First-principles data

Compound, Space group, System, Functional, Remark, Result
Cu(C₄H₄N₂)(SCN), P2₁, -, r2SCAN+rVV10 and r2SCAN, signs depend on the cell's orientation, piezoelectric coefficient e14 -0.06 C/m²; piezoelectric coefficient e16 0.04 C/m²; piezoelectric coefficient e21 0.04 C/m²; piezoelectric coefficient e22 0.25 C/m²; piezoelectric coefficient e23 0.09 C/m²; piezoelectric coefficient e25 0.01 C/m²
CoCr2SeS3, Imm2, -, r2SCAN, -, specific heat capacity at constant volume c_V (T = 298 K) 0.460 J/g·K
gamma-Ge3N4, Fd-3m, holes, r2SCAN + SOC, -, thermopower at 600 K for a doping level of 1e+18 cm⁻³ 840 uV/K; thermopower at 600 K for a doping level of 1e+19 cm⁻³ 641 uV/K; thermopower at 600 K for a doping level of 1e+20 cm⁻³ 443 uV/K; thermopower at 600 K for a doping level of 1e+21 cm⁻³ 246 uV/K
Zr2O(PO4)2, Cmce, electrons, r2SCAN + SOC, -, peak τ-scaled power factor σS²/τ at 300 K 19 ×10¹⁰ W/(m K² s); peak τ-scaled power factor σS²/τ at 600 K 26 ×10¹⁰ W/(m K² s); peak τ-scaled power factor σS²/τ at 900 K 25 ×10¹⁰ W/(m K² s)
ordered Sc₂Te₂.₅Se₀.₅, C2/m, for T = 600 K, r2SCAN+rVV10, -, a-axis lattice thermal conductivity 1.2 W/(m K); lattice thermal conductivity along the b axis 2.0 W/(m K); lattice thermal conductivity along the c axis 0.91 W/(m K)
Ho₂SrS₄, Pnma, for T = 600 K, r2SCAN, -, "median phonon group velocity (heat-carrying modes, minimum-κ direction) 1.6 km/s; median phonon scattering time for heat-carrying modes in the direction of poorest heat conduction 8.0 ps"
MnAsSe₄, C2/m, for T = 600 K, r2SCAN+rVV10, -, phonon frequency below which 50% of the heat is carried for a grain size of 100 nm 65 cm⁻¹; phonon frequency below which 90% of the heat is carried for a grain size of 100 nm 122 cm⁻¹
zircon-type erbium orthovanadate, -, holes, r2SCAN + SOC, -, peak τ-scaled power factor σS²/τ at 300 K 14 ×10¹⁰ W/(m K² s); peak τ-scaled power factor σS²/τ at 600 K 37 ×10¹⁰ W/(m K² s); peak τ-scaled power factor σS²/τ at 900 K 52 ×10¹⁰ W/(m K² s)
L10 PtNi, -, for T = 600 K, r2SCAN, -, percentage ratio of third-order to harmonic forces under classical thermal sampling 24; % of heat-carrying phonon scattering from 4ph processes 15; percentage contribution of tunneling to thermal conductivity 2
lanthanum heptatantalate (LaTa₇O₁₉), P-6c2, -, r2SCAN, -, lanthanum phonon band centre 136 cm⁻¹; tantalum phonon band centre 179 cm⁻¹; oxygen phonon band centre 460 cm⁻¹
zinc triflate (ZnC₂S₂O₆F₆), R-3, holes, r2SCAN + SOC, -, thermopower at 900 K for a doping level of 1e+18 cm⁻³ 811 uV/K; thermopower at 900 K for a doping level of 1e+19 cm⁻³ 612 uV/K; thermopower at 900 K for a doping level of 1e+20 cm⁻³ 414 uV/K; thermopower at 900 K for a doping level of 1e+21 cm⁻³ 213 uV/K
lithium fluorosulfonate (LiSO₃F), C2/m, -, r2SCAN and r2SCAN+rVV10, -, maximum polar LO phonon wavenumber 1413 cm⁻¹
lithium scandate (LiScO₂), I4₁/amd, for T = 300 K, r2SCAN, -, a-axis lattice thermal conductivity 5.6 W/(m K); lattice thermal conductivity along the b axis 5.6 W/(m K); lattice thermal conductivity along the c axis 5.7 W/(m K)
delta′-strontium metasilicate, -, for T = 300 K, r2SCAN, -, a-axis lattice thermal conductivity 2.3 W/(m K); lattice thermal conductivity along the b axis 2.3 W/(m K); lattice thermal conductivity along the c axis 2.3 W/(m K)
InScMgS₄, Imma, -, r2SCAN, -, specific heat capacity at constant volume c_V (T = 298 K) 0.504 J/g·K
scandium oxyfluoride (ScOF), P2₁/c, for T = 300 K, r2SCAN, -, phononic part of the thermal conductivity 6.2 W/(m K); lattice thermal conductivity κ_l in the absence of isotopic disorder 6.2 W/(m K); lattice thermal conductivity including grain-boundary scattering (100 nm grains) 5.2 W/(m K); thermal diffusivity α (lattice only) 2.3 mm²/s; isochoric heat capacity Cv 2.67 MJ/(m³ K); anharmonic phonon line width in % of frequency (heat-capacity-weighted average) 1.9
NiSnF6, R-3, at 300 K, r2SCAN+U, -, a-axis lattice thermal conductivity 6.2 W/(m K); lattice thermal conductivity along the b axis 6.2 W/(m K); lattice thermal conductivity along the c axis 9.3 W/(m K)
Cu₂RbBr₃, Cmcm, holes, r2SCAN + SOC, "The holes are so heavy that they may hop rather than move in bands, which the calculation assumes", peak τ-scaled power factor σS²/τ at 300 K 5.5 ×10¹⁰ W/(m K² s); peak τ-scaled power factor σS²/τ at 600 K 6.6 ×10¹⁰ W/(m K² s); peak τ-scaled power factor σS²/τ at 900 K 7.5 ×10¹⁰ W/(m K² s)
ordered Ba₀.₅Sr₀.₅AgTeF, P4mm, -, r2SCAN, -, √⟨u²⟩ per Cartesian component for Ag at 0 K 0.054 Å; √⟨u²⟩ per Cartesian component for Ba at 0 K 0.039 Å; √⟨u²⟩ per Cartesian component for Sr at 0 K 0.045 Å; √⟨u²⟩ per Cartesian component for Te at 0 K 0.041 Å; √⟨u²⟩ per Cartesian component for F at 0 K 0.067 Å
melilite-type FeBa₂Ge₂O₇, -, -, r2SCAN+U, -, phonon free energy F_ph(50 K) 60 meV/atom; phonon free energy F_ph(100 K) 58 meV/atom; phonon free energy F_ph(200 K) 44 meV/atom; phonon free energy F_ph(298 K) 23 meV/atom; phonon free energy F_ph(600 K) -80 meV/atom; phonon free energy F_ph(1000 K) -272 meV/atom
AlInZnTe₂Se₂, P1, -, r2SCAN and r2SCAN+rVV10, -, maximum polar LO phonon wavenumber 367 cm⁻¹
Ca3BiP, Pnma, -, r2SCAN+rVV10, -, calcium phonon band centre 157 cm⁻¹; bismuth phonon band centre 61 cm⁻¹; phosphorus phonon band centre 245 cm⁻¹
gugiaite (BeCa₂Si₂O₇), -, -, r2SCAN, -, maximum polar LO phonon wavenumber 1107 cm⁻¹
silver copper sulfide (AgCuS), Pnma, electrons, HSE06 + SOC, -, thermopower at 300 K for a doping level of 1e+18 cm⁻³ -440 uV/K; thermopower at 300 K for a doping level of 1e+19 cm⁻³ -247 uV/K; thermopower at 300 K for a doping level of 1e+20 cm⁻³ -96 uV/K; thermopower at 300 K for a doping level of 1e+21 cm⁻³ -66 uV/K